DFT results

Within r2SCAN+rVV10, adsorbed H2S on a hydroxylated α-Al2O3(0001) slab with 5.1 terminal OH and 5.1 bridging OH per square nanometre (coverage 0.73 per nm², intact) is found to have a S-H(ads)···O hydrogen bond length (shortest, H···O) of 1.96 angstrom and a largest change in S-H bond length on adsorption of 0.018 angstrom.